Calculated properties

Calculations on an O atom (bonded to 1 In, 1 Ga and 1 Zn; 2.79 Å from the defect) at an O vacancy (charge 0; the missing O was bonded to 2 In and 2 Zn; nearest metals In at 1.6 Å, In at 1.8 Å, Zn at 2.3 Å, Zn at 2.5 Å and Zn at 3.2 Å) in amorphous In-Ga-Zn-O (In:Ga:Zn = 3:1:1) with LAK on r2SCAN geometries (remark: such values missed their lab check; a learned potential made the glass; includes a lasting rearrangement of the glass) yield a ¹⁷O quadrupolar coupling constant C_Q of 5.06 MHz.
With DFT (r2SCAN), we obtain for an O atom (bonded to 1 In and 2 Ga; 2.67 Å from the defect) at an O vacancy holding one H (charge +1; as H on metal; the missing O was bonded to 3 Ga; nearest metals Ga at 1.8 Å, Ga at 1.9 Å, Ga at 2.2 Å, Ga at 3.6 Å and Ga at 3.8 Å) in amorphous In-Ga-O with In:Ga = 1:5 (remark: such values missed their lab check; a learned potential made the glass) a ¹⁷O quadrupolar coupling constant C_Q of -5.65 MHz and a η$_Q$ of 0.72.